## CaZn$_3$O$_4$ [Cm]
LAK results
remark: doubtful
hole mass (harmonic mean over directions): 0.968 m_e

## K$_2$Ga$_2$As$_3$ [P2$_1$/c], under uniaxial strain of +2.25% in the [100] direction, other dimensions fixed
LDA results
hole mass (harmonic mean over directions): 0.325 m_e

## Al2TeSe [P-6m2]
rev-vdW-DF2 results
hole mass (harmonic mean over directions): 0.321 m_e

## Sr$_2$Bi$_2$O$_2$Se$_3$ [C2/m], (001) in-plane biaxial strain of -1.5%
r2SCAN results
hole mass (harmonic mean over directions): 0.422 m_e
energy relative to the unstrained cell: 3.713 meV/atom
mean in-plane stress, positive in tension: -1.540 GPa

## C$_{10}$H$_6$Te$_2$ [P$\bar{1}$]
r²SCAN+D3(BJ) results
hole mass (harmonic mean over directions): 1.821 m_e

## NiTe$_2$O$_6$F$_2$ [P$\bar{3}$]
r²SCAN+rVV10 results
remark: doubtful
hole mass (harmonic mean over directions): 3.679 m_e

## ordered Cs$_2$Rb$_2$Zn$_{0.5}$Hg$_{0.5}$Bi$_2$ [C2/m], under 0.5 GPa pressure
r2SCAN results
remark: doubtful
hole mass (harmonic mean over directions): 1.190 m_e

## IrTe6Br3 [R-3c]
r²SCAN+rVV10 results
hole mass (harmonic mean over directions): 0.679 m_e